First-principles data

The reaction Mo(cht)(CO)2* + H2 → Mo(cht)(CO)2(H2) (which leaves the surface) on β-Si3N4(0001) with 6.0 OH and 6.0 NH per nm², carrying the product of Mo(cht)(CO)3 → Mo(cht)(CO)2* + CO (1.50 nm² cell, gas at 10 Pa) was studied in transition-state theory on r2SCAN+rVV10 (remark: not checked against measurements; the precursor's own reaction is doubtful; the slab has a lower form), where its log10 of net reaction events per site per second at 150 °C, disregarding competing reactions equals -3.9, its log10 of net reaction events per site per second at 250 °C, disregarding competing reactions equals -2.4, its log10 of net reaction events per site per second at 350 °C, disregarding competing reactions equals -1.4 and its log10 of net reaction events per site per second at 450 °C, disregarding competing reactions equals -0.7.
The reaction [C4H9S]* + MoCp2H2 → H* + [C4H9S]MoH(C5H5)2 (MoCp2H2 = bis(cyclopentadienyl)dihydridomolybdenum) at a full inhibitor layer of butanethiol (bound by BuSH → C4H9S* + ½ H2; 6.1 per nm²), less one molecule per cell, on bare (110) face of tungsten (10 Pa gas pressure, 1.48 nm² cell) was studied in transition-state theory on rev-vdW-DF2//r2SCAN+rVV10 (remark: not checked against measurements; from a constrained structure, not a true saddle; other bonds change too; the reference layer relaxed to a lower form; the top may be a constrained point on the way into the layer; with estimated vibrations), where its log10 of net reaction events per site per second at 150 °C, disregarding competing reactions equals -34.7, its log10 of net reaction events per site per second at 250 °C, disregarding competing reactions equals -28.3 and its log10 of net reaction events per site per second at 350 °C, disregarding competing reactions equals -23.8.
The reaction [C6H5O]* + Ru(tmm)(CO)3 → [C6H5O]Ru(tmm)(CO)2* + CO (Ru(tmm)(CO)3 = tricarbonyl(trimethylenemethane)ruthenium) at a full inhibitor layer of phenol (bound by phenol → C6H5O* + ½ H2; 5.6 per nm²), less one molecule per cell, on bare (100) face of TiN (10 Pa gas pressure, 1.78 nm² cell) was studied in transition-state theory on r2SCAN+rVV10 (remark: not checked against measurements; from a constrained structure, not a true saddle; the final products' energy is unknown; with estimated vibrations), where its log10 of net reaction events per site per second at 150 °C, disregarding competing reactions equals -80.6, its log10 of net reaction events per site per second at 250 °C, disregarding competing reactions equals -65.6 and its log10 of net reaction events per site per second at 350 °C, disregarding competing reactions equals -55.5.
The reaction MoCl5 → MoCl4* + Cl* at a full inhibitor layer of (dimethylamino)trimethylsilane (bound by SiMe3(NMe2) → SiC5H14N* + ½ H2; 2.0 per nm²), less one molecule per cell, on bare (100) face of copper (10 Pa gas pressure, 1.01 nm² cell) was studied in transition-state theory on r2SCAN+rVV10 (remark: not checked against measurements; the product can fall back, so it assumes a further step that takes 1 s; with estimated vibrations), where its log10 of net reaction events per site per second at 250 °C, disregarding competing reactions equals -1.8, its log10 of net reaction events per site per second at 400 °C, disregarding competing reactions equals -1.3 and its log10 of net reaction events per site per second at 550 °C, disregarding competing reactions equals -0.9.
Within transition-state theory on HSE06-D3(BJ)//r2SCAN+rVV10, the reaction O-H* + WCl5 → O-WCl4* + HCl at a full inhibitor layer of acetylacetone (enol) (bound by Hacac + OH* → C5H7O2* + H2O; 3.6 per nm²), less one molecule per cell, on a-Al$_{2}$O$_{3}$ with a surface OH coverage of 7.2 per nm² (10 Pa gas pressure, 1.11 nm² cell) (remark: not checked against measurements; a product has no bond to the surface, and might desorb; a surface atom is drawn up, over an unknown barrier; from a constrained structure, not a true saddle; one patch of a glass that a learned potential made; the slab has a lower form; the top may be a constrained point on the way into the layer; with estimated vibrations) is found to have a log10 of net reaction events per site per second at 250 °C, disregarding competing reactions of 4.1, a log10 of net reaction events per site per second at 400 °C, disregarding competing reactions of 3.8 and a log10 of net reaction events per site per second at 550 °C, disregarding competing reactions of 3.3.
The reaction Mo(MeCp)(CO)2(NO) → Mo(MeCp)(CO)(NO)* + CO (Mo(MeCp)(CO)2(NO) = dicarbonyl(methylcyclopentadienyl)(nitrosyl)molybdenum) at a full inhibitor layer of (dimethylamino)trimethylsilane (bound by SiMe3(NMe2) + H* → SiC3H9* + C2H7N; 2.8 per nm²), less one molecule per cell, on a-SiO$_{2}$ with a surface OH coverage of 4.1 per nm² (10 Pa gas pressure, 1.45 nm² cell) was studied in transition-state theory on r2SCAN+rVV10 (remark: not checked against measurements; an unconfirmed saddle; one patch of a glass that a learned potential made; the slab has a lower form; with estimated vibrations), where its log10 of net reaction events per site per second at 150 °C, disregarding competing reactions equals -15.1, its log10 of net reaction events per site per second at 250 °C, disregarding competing reactions equals -12.6 and its log10 of net reaction events per site per second at 350 °C, disregarding competing reactions equals -10.9.
Within transition-state theory on r2SCAN+rVV10, the reaction O-H* + Hf(NMe2)4 → O-Hf(NMe2)3* + HNMe2 (Hf(NMe2)4 = tetrakis(dimethylamido)hafnium) at a full inhibitor layer of isopropanol (bound by iPrOH + OH* → C3H7O* + H2O; 5.0 per nm²), less one molecule per cell, on a-HfO$_{2}$ with a surface OH coverage of 6.7 per nm² (10 Pa gas pressure, 1.19 nm² cell) (remark: not checked against measurements; one patch of a glass that a learned potential made; with estimated vibrations) is found to have a log10 of net reaction events per site per second at 150 °C, disregarding competing reactions of -26.3, a log10 of net reaction events per site per second at 250 °C, disregarding competing reactions of -22.3 and a log10 of net reaction events per site per second at 350 °C, disregarding competing reactions of -19.6.
The reaction [C6H6N]* + HfCp2Me2 → Me* + [C6H6N]Hf(C5H5)2Me* (HfCp2Me2 = bis(cyclopentadienyl)dimethylhafnium) at a full inhibitor layer of aniline (bound by aniline → C6H6N* + ½ H2; 1.9 per nm²), less one molecule per cell, on bare (0001) face of ruthenium (10 Pa gas pressure, 1.57 nm² cell) was studied in transition-state theory on r2SCAN+rVV10 (remark: not checked against measurements; from a constrained structure, not a true saddle; the product can fall back, so it assumes a further step that takes 1 s; with estimated vibrations), where its log10 of net reaction events per site per second at 150 °C, disregarding competing reactions equals 2.5, its log10 of net reaction events per site per second at 250 °C, disregarding competing reactions equals 2.6 and its log10 of net reaction events per site per second at 350 °C, disregarding competing reactions equals 0.9.
Within transition-state theory on rev-vdW-DF2//r2SCAN+rVV10, the reaction O-H* + Ru(dmbd)(CO)3 → O-Ru(CO)3(dmbd·H)* (Ru(dmbd)(CO)3 = tricarbonyl(2,3-dimethylbutadiene)ruthenium) on hydroxylated wurtzite ZnO(0001), with 5.6 bridging OH per nm² (1.08 nm² cell, gas at 10 Pa) (remark: this method missed its lab check on sticking probabilities; a lower path may exist; a lower, reacted state exists; the polar slab has an unscreened field; the product can fall back, so it assumes a further step that takes 1 s; with estimated vibrations) is found to have a log10 of net reaction events per site per second at 150 °C, disregarding competing reactions of -15.1, a log10 of net reaction events per site per second at 250 °C, disregarding competing reactions of -12.7, a log10 of net reaction events per site per second at 350 °C, disregarding competing reactions of -12.2 and a log10 of net reaction events per site per second at 450 °C, disregarding competing reactions of -12.8.
Within transition-state theory on r2SCAN+rVV10, the reaction O-H* + MoO2Cl2 → O-MoO2Cl* + HCl at a full inhibitor layer of bis(dimethylamino)dimethylsilane (bound by SiMe2(NMe2)2 + H* → SiC4H12N* + C2H7N; 2.0 per nm²) on model native oxide of Mo: a-MoO$_{3}$, 4.1 OH nm⁻² (10 Pa gas pressure, 1.46 nm² cell) (remark: not checked against measurements; from a constrained structure, not a true saddle; one patch of a glass that a learned potential made; with estimated vibrations) is found to have a log10 of net reaction events per site per second at 250 °C, disregarding competing reactions of -0.2, a log10 of net reaction events per site per second at 400 °C, disregarding competing reactions of -0.4 and a log10 of net reaction events per site per second at 550 °C, disregarding competing reactions of -0.5.
The reaction Mo(PhEt)2 → Mo(PhEt)* + PhEt* (Mo(PhEt)2 = bis(ethylbenzene)molybdenum) at a full inhibitor layer of acetylacetone (enol) (bound by Hacac → C5H7O2* + ½ H2; 3.3 per nm²), less one molecule per cell, on bare Mo(110) (1.54 nm² cell, gas at 10 Pa) was studied in transition-state theory on optB88-vdW//r2SCAN+rVV10 (remark: not checked against measurements; a by-product's leaving isn't counted; a spectator ligand has slipped on or left its metal; from a constrained structure, not a true saddle; other bonds change too; the top may be a constrained point on the way into the layer; with estimated vibrations), where its log10 of net reaction events per site per second at 150 °C, disregarding competing reactions equals -23.9, its log10 of net reaction events per site per second at 250 °C, disregarding competing reactions equals -19.6 and its log10 of net reaction events per site per second at 350 °C, disregarding competing reactions equals -16.5.
The reaction Ru(cymene)(chd) → Ru(cymene)* + chd (Ru(cymene)(chd) = (1,3-cyclohexadiene)(p-cymene)ruthenium) on a-Ta$_{2}$O$_{5}$ with a surface OH coverage of 4.7 per nm² (10 Pa gas pressure, 1.27 nm² cell) was studied in transition-state theory on r2SCAN+rVV10 (remark: this method missed its lab check on sticking probabilities; a lower path may exist; one patch of a glass that a learned potential made; the slab has a lower form; with estimated vibrations), where its log10 of net reaction events per site per second at 150 °C, disregarding competing reactions equals -21.7, its log10 of net reaction events per site per second at 250 °C, disregarding competing reactions equals -16.4, its log10 of net reaction events per site per second at 350 °C, disregarding competing reactions equals -13.8 and its log10 of net reaction events per site per second at 450 °C, disregarding competing reactions equals -11.9.